Calculated properties

1. Ba6CN2Te (space group P-6m2): GGA-PBE lattice parameter a 7.403 angstrom, unit cell dimension c 6.609 angstrom, mass per unit volume 5.250 g cm⁻³, ⟨dNN⟩ 2.870 angstrom